{"compound": "Sc2Ga3N5", "space_group": "Imm2, No. 44", "method": "GGA-PBEsol", "formation energy [eV per atom]": -0.98}
{"compound": "Zn4SSe2Te", "space_group": "R3m, No. 160", "method": "r²SCAN", "formation energy [eV per atom]": -0.47}
{"compound": "KIBr", "space_group": "C2/m, No. 12", "method": "GGA-PBEsol", "formation energy [eV per atom]": -1.27}
{"compound": "Lu4SnC2Sb", "space_group": "P-6m2, No. 187", "method": "r²SCAN", "formation energy [eV per atom]": -0.81}
{"compound": "CaIrMnSi2", "space_group": "I-4m2, No. 119", "method": "PET-OMat-S (machine-learned potential)", "formation energy [eV per atom]": -0.70}
{"compound": "In3P2Bi", "space_group": "I-4m2, No. 119", "method": "GGA-PBEsol", "formation energy [eV per atom]": -0.05}
{"compound": "CaAl2As2", "space_group": "R-3m, No. 166", "method": "DFT-LDA", "formation energy [eV per atom]": -0.71}
{"compound": "LiScNiPb", "space_group": "F-43m, No. 216", "method": "MACE-MPA-0+D3(BJ) (machine-learned potential)", "formation energy [eV per atom]": -0.48}
{"compound": "LiGaC", "space_group": "F-43m, No. 216", "method": "WC", "formation energy [eV per atom]": 0.15}
{"compound": "Mo4IrRh3", "space_group": "I4/mmm, No. 139", "method": "PET-OMAD-S (machine-learned potential)", "formation energy [eV per atom]": -0.22}
{"compound": "Pt5Se6Te4", "space_group": "P3m1", "method": "vdW-DF3-opt2", "remark": "doubtful: it includes the strain energy of another functional's geometry", "formation energy [eV per atom]": -0.34}
{"compound": "Sr2ZnIn3", "space_group": "Cm", "method": "MACE-MPA-0 (machine-learned potential)", "formation energy [eV per atom]": -0.42}
{"compound": "HfZr3W4N4", "space_group": "I4mm", "method": "DFT-LDA", "remark": "doubtful: it includes the strain energy of another functional's geometry", "formation energy [eV per atom]": -1.37}
{"compound": "PtZnAg2", "space_group": "P4mm", "method": "HSE", "remark": "doubtful: it includes the strain energy of another functional's geometry", "formation energy [eV per atom]": -0.24}
{"compound": "YScS3", "space_group": "C2/m, No. 12", "method": "PET-OMAD-S+D3(BJ) (machine-learned potential)", "formation energy [eV per atom]": -2.10}
{"compound": "In3BAs3Sb", "space_group": "Pmm2, No. 25", "method": "GGA-PBEsol", "formation energy [eV per atom]": 0.08}